Calculated properties

r2SCAN predicts that Er2Co12P7 (erbium cobalt phosphide) in P-6, No. 174 has a net magnetic moment excluding 4f moments of 6.63 μB per formula unit, a magnetization μ₀M without 4f moments of 0.32 T and a P(EF) in % without 4f magnetic moments of 24.
r2SCAN predicts that SrLaIr4Ge4 in P4/mmm has a DOS(EF) of 0.38 per eV per atom.